Formula, Space group, Case, Functional, Remark, Result
C20H44Li2N4, P-1, "O at the N position, crystallographic site 2i, (x, y, z) = (0.11, 0.59, 0.21)", r2SCAN+rVV10 with HSE06 band edges, -, no. of unpaired e⁻ (charge +1) 0.00; no. of unpaired e⁻ (charge 0) 1; no. of unpaired e⁻ (charge -1) 0.00
NdBi2O4Br, P4/mmm, vacancy on the Br sublattice, DD-RSH-CAM, 4f levels left out, donor level (+1/0) above Ev 2.67 eV; donor level (+1/0) below Ec 0.00 eV
3R-WSe2, R3m, vacancy on the W sublattice, r2SCAN+rVV10 with HSE06 band edges, further charges may be stable, triple acceptor level (−2/−3) above Ev 1.36 eV; triple acceptor level (−2/−3) below Ec 0.18 eV
alpha-Al2O3, R-3c, C on Al's site next to a vacancy of Al, HSE, the host may rearrange around C_Al–v_Al(-7); C_Al–v_Al(-7) may not be converged; shallow levels aren't counted, min. stable charge state -7 e
(10-11)-oriented Sr3ZnRhO6 surface, R-3c, "Sr termination above O and, on the other side, O termination above SrZn", r²SCAN, -, average surface energy of the two slab faces 1.19 J m⁻²; isotropic part of the mean tensile surface stress 0.5 N/m
perovskite BaZrS3, -, "native Zr interstitial, under the most favorable growth conditions for the defect", r2SCAN+rVV10 with HSE06 band edges, further charges may be stable, energy of formation for net charge +4 with the electron chemical potential at the VBM -4.98 eV
(0001)-oriented Zr5Pb3Se surface, P63/mcm, Zr3Pb3 termination above Zr2Se, r²SCAN, -, WF 3.79 eV
ZrP2S6, P42/m, "F at the S position, 4j site at (0.18, 0.84, 0), most favorable growth conditions for the defect", r2SCAN with HSE06 band edges, -, defect formation enthalpy with the Fermi energy at midgap 1.31 eV